When CaF2 (Fm-3m) is calculated with r²SCAN, the mean electron mass is 0.56 m_e. When magnesite (MgCO3) (R-3c) is calculated with PBE+D3, the mean electron mass is 1.19 m_e. We ran revTPSS on AuScO₂ (P6₃/mmc, No. 194) and found that its mean electron mass is 0.60 m_e. When T2-Al₂MgC₂ (P3̄m1, No. 164) is calculated with r²SCAN, the mean electron mass is 0.36 m_e.